DFT results

Task: estimate the r2SCAN + spin-orbit coupling result for electrons in CuC2N3 (Cmcm).
Answer: highest power factor over relaxation time (300 K) 7.1 ×10¹⁰ W/(m K² s), highest power factor over relaxation time (600 K) 24 ×10¹⁰ W/(m K² s) and highest power factor over relaxation time (900 K) 47 ×10¹⁰ W/(m K² s)